First-principles data

At the r2SCAN+U level, triclinic BaLu7W8O32 (space group No. 1) shows a bulk modulus K of 153 GPa.
According to r2SCAN+rVV10, tetragonal Cd4BeTe5 (space group No. 82) has a mass per unit volume of 5.74 g/cm^3, a formation energy ΔE_cp relative to the most competing phases of 11 meV/atom and an E_coh per atom of 2.65 eV atom⁻¹.
At the r²SCAN level, tetragonal Ba3Ta4O12 (space group No. 123) shows a mass per unit volume of 8.33 g/cm^3, a formation energy ΔE_cp relative to the most competing phases of 25 meV/atom, an E_coh per atom of 7.00 eV atom⁻¹ and a density of states at the Fermi level of 0.20 per eV per atom.
At the r2SCANh level, triclinic Ag16ScGa15Te8S24 (space group No. 1) shows a calculated E_gap of 2.0 eV.
At the r²SCAN level, a neutral Cr vacancy in rhombohedral Mg2ScCr3S8 (space group No. 166) shows a total magnetic moment change ΔM upon vacancy formation of 6 μ_B.
According to r2SCAN+rVV10, Y2SbSe (space group R-3m) has a mass per unit volume of 5.92 g/cm^3, a formation energy ΔE_cp relative to the most competing phases of 7 meV/atom, an E_coh per atom of 5.28 eV atom⁻¹ and a density of states at the Fermi level of 0.37 per eV per atom.
At the r²SCAN level, tetragonal TiAu4 (space group No. 87) shows a mean atomic volume of 17 Å3/atom.
According to r2SCAN+rVV10, orthorhombic MnNiP2 (space group No. 26) has a bulk modulus K of 106 GPa.
At the r2SCAN+U level, interstitial B in orthorhombic La9Ni5O19 (space group No. 42) shows an excess volume of the cell with one added B atom over the pristine cell of 11.1 Å^3 and a B-induced change in net cell magnetic moment (one atom added) of 2.34 μ_B.
According to r²SCAN, natisite-type Na2TiGeO5 has a mass per unit volume of 3.61 g/cm^3, a formation energy ΔE_cp relative to the most competing phases of -12 meV/atom and an E_coh per atom of 5.21 eV atom⁻¹. When it is measured, the density is 3.56 g/cm³ (single crystal, X-ray density, X-ray diffraction).
At the r²SCAN level, trigonal Hf3CN2 (space group No. 164) shows an E_form of -1.7 eV atom⁻¹.
At the r²SCAN level, a neutral C vacancy in monoclinic Mo5C2 (space group No. 15) (μ_C at the C-rich limit) shows a formation enthalpy of 1.4 eV.
According to r²SCAN, trigonal Mo2C (dimolybdenum carbide) (space group No. 162) has an elongation of the equilibrium crystal habit of 1.03, a flatness of the Wulff polyhedron of 1, a largest {hkl} Wulff area fraction of 44 %, a mean specific surface energy of the Wulff polyhedron of 2.70 J/m², an E_form (5 nm NP) of 0.154 eV atom⁻¹ and an ECS sphericity of 0.94.
At the r²SCAN level, the (001) CaFe2O4-type strontium yttrium oxide surface shows a valence band maximum below the vacuum level of 5.4 eV.
According to evGW0 from r2SCAN, Ba3SrNb2O9 (space group P-3m1) has a lowest direct quasiparticle bandgap at the evGW₀ level of 5.21 eV.
At the r²SCAN level, the (31-2) monoclinic Pb5Cu10Hg3Zn2S20 surface (space group No. 5) shows a surface energy per unit area of 0.3 J/m².